First-principles data

We ran DFT (PBEsol) on KNa$_{2}$Au$_{3}$SbP (space group R3m, rhombohedral) and found that its bulk modulus is 32 GPa.